Within LDA, the (010) surface of TaVF (Cm) (6.1 Å film) is found to have an average DOS within approximately ±0.2 eV of the Fermi level of 0.841 states/eV per atom.
Within GGA-PBE, the (1 1 0) surface plane of TiAu4 (I4/m) (4.5 Å film) is found to have an average DOS within approximately ±0.2 eV of the Fermi level of 0.767 states/eV per atom.
ScGaAl2P4 (P4/mmm) was studied in LDA, where its average DOS within approximately ±0.2 eV of the Fermi level equals 0.291 states/eV per atom.
The (1 1 1) surface plane of palladium (11.2 Å film) was studied in GGA-PBEsol, where its average DOS within approximately ±0.2 eV of the Fermi level equals 2.241 states/eV per atom.
Within r²SCAN, ZrTiNbN3 (P3m1) is found to have an average DOS within approximately ±0.2 eV of the Fermi level of 0.384 states/eV per atom.
The (0 1 0) surface plane of MoPt2-type VPt2 (Immm) (9.5 Å film) was studied in GGA-PBE, where its average DOS within approximately ±0.2 eV of the Fermi level equals 1.198 states/eV per atom.
The (1 0 1) surface plane of tetragonal molybdenum digermanide (15.5 Å film) was studied in r²SCAN, where its average DOS within approximately ±0.2 eV of the Fermi level equals 0.449 states/eV per atom.
The (1 1 0) surface plane of TiRhCoAl (P4mm) (6.4 Å film) was studied in RPBE, where its average DOS within approximately ±0.2 eV of the Fermi level equals 0.528 states/eV per atom.
V2CO (R-3m) was studied in LDA, where its average DOS within approximately ±0.2 eV of the Fermi level equals 0.508 states/eV per atom, its average Fermi velocity equals 4.164 10⁵ m/s, its modulus of rigidity (Hill average) equals 136.9 GPa, its E_VRH equals 355.1 GPa, its c11 equals 496.9 GPa and its c12 equals 205.1 GPa.
CoPdSi2 (P2_1) was studied in GGA-PBE, where its average DOS within approximately ±0.2 eV of the Fermi level equals 0.422 states/eV per atom.
Within LDA, a 2D slab of ZrSnS2Se2 (P2/m) (1 layer) (remark: doubtful) is found to have an average DOS within approximately ±0.2 eV of the Fermi level of 0.178 states/eV per atom.
Within GGA-PBEsol, the (0 0 1) surface plane of Fe2Co3 (I4/mmm) (7.1 Å film) is found to have an average DOS within approximately ±0.2 eV of the Fermi level of 0.732 states/eV per atom, a spin polarization near the Fermi level of -58.76 % and a maximum site-projected spin moment of 2.653 Bohr magnetons.
Within PW91, the (0 0 1) surface plane of rock-salt zirconium mononitride (Fm-3m) (18.2 Å film) is found to have an average DOS within approximately ±0.2 eV of the Fermi level of 0.308 states/eV per atom.
Within revPBE, the (1 1 1) surface plane of gold (14.5 Å film) is found to have an average DOS within approximately ±0.2 eV of the Fermi level of 0.262 states/eV per atom.
CoNi2 (P-3m1) was studied in LDA, where its average DOS within approximately ±0.2 eV of the Fermi level equals 1.154 states/eV per atom, its average Fermi velocity equals 3.150 10⁵ m/s, its spin polarization near the Fermi level equals -71.01 % and its maximum site-projected spin moment equals 1.533 Bohr magnetons.
Within revPBE, Fe2CoCu (Pmmm) is found to have an average DOS within approximately ±0.2 eV of the Fermi level of 0.882 states/eV per atom, an average Fermi velocity of 2.997 10⁵ m/s, a spin polarization near the Fermi level of -61.24 % and a maximum site-projected spin moment of 2.613 Bohr magnetons.
Within r²SCAN, the (0 0 1) surface plane of ordered PdSi0.5Ge0.5 (P2_1) (21.4 Å film) is found to have an average DOS within approximately ±0.2 eV of the Fermi level of 0.341 states/eV per atom.
The (110) surface of TaMoCo2 (Pmmm) (4.3 Å film) was studied in r²SCAN, where its average DOS within approximately ±0.2 eV of the Fermi level equals 1.273 states/eV per atom.
Mo3CrN4 (P-6m2) was studied in r²SCAN (remark: doubtful), where its average DOS within approximately ±0.2 eV of the Fermi level equals 0.498 states/eV per atom.
FeNiSi4 (R-3m) was studied in GGA-PBEsol, where its average DOS within approximately ±0.2 eV of the Fermi level equals 0.429 states/eV per atom.
The (0 0 1) surface plane of Ru2Al3 (I4/mmm) (7.1 Å film) was studied in LDA (remark: doubtful), where its average DOS within approximately ±0.2 eV of the Fermi level equals 0.210 states/eV per atom.
The (0 1 0) surface plane of TaWSi4 (Cmmm) (16.0 Å film) was studied in GGA-PBE, where its average DOS within approximately ±0.2 eV of the Fermi level equals 0.356 states/eV per atom.
Within r²SCAN, LaCoSi (P4/nmm) is found to have an average DOS within approximately ±0.2 eV of the Fermi level of 0.461 states/eV per atom, a spin polarization near the Fermi level of 17.67 % and a maximum site-projected spin moment of 0.622 Bohr magnetons.
The (10-11) surface plane of Fe3Ni2 (R-3m) (9.9 Å film) was studied in r²SCAN, where its average DOS within approximately ±0.2 eV of the Fermi level equals 1.004 states/eV per atom, its spin polarization near the Fermi level equals -70.91 % and its maximum site-projected spin moment equals 3.086 Bohr magnetons.
Within PBE+rVV10L, δ-tungsten mononitride is found to have an average DOS within approximately ±0.2 eV of the Fermi level of 0.502 states/eV per atom and an average Fermi velocity of 7.191 10⁵ m/s.
Within GGA-PBE, the (10-10) surface plane of PtFe (R-3m) (5.5 Å film) is found to have an average DOS within approximately ±0.2 eV of the Fermi level of 0.996 states/eV per atom, a spin polarization near the Fermi level of -59.83 % and a maximum site-projected spin moment of 3.086 Bohr magnetons.
The (0 0 1) surface plane of β-molybdenum monoboride (6.1 Å film) was studied in GGA-PBEsol, where its average DOS within approximately ±0.2 eV of the Fermi level equals 0.666 states/eV per atom.
Within GGA-PBE, the (100) surface of InGa4 (P4/nbm) (8.6 Å film) is found to have an average DOS within approximately ±0.2 eV of the Fermi level of 0.349 states/eV per atom.
SnSi2 (Imma) was studied in GGA-PBEsol (remark: doubtful), where its average DOS within approximately ±0.2 eV of the Fermi level equals 0.117 states/eV per atom.
A (10-10) film of NaHg2 (about 14 Å thick, with Al for the outermost Hg) was studied in revPBE (remark: doubtful), where its average DOS within approximately ±0.2 eV of the Fermi level equals 0.446 states/eV per atom.
cubic zirconium monocarbide was studied in GGA-PBE, where its average DOS within approximately ±0.2 eV of the Fermi level equals 0.154 states/eV per atom and its average Fermi velocity equals 5.605 10⁵ m/s.
The (10-11) surface plane of GST124 (R-3m) (7.3 Å film) was studied in LDA (remark: doubtful: the average over energy may be far from the value at the Fermi level itself, and can even change the other way), where its average DOS within approximately ±0.2 eV of the Fermi level equals 0.541 states/eV per atom.